DFT results

orthorhombic CaO$_3$ [Aea2, #41]
functional: mBJ
directionally averaged hole effective mass (harmonic mean): 2.646 m_e

orthorhombic B$_3$N$_2$As [C222, #21], using the B$_3$N$_2$P cell parameters
functional: HSEsol
calculated VBM–CBM gap: 1.45 eV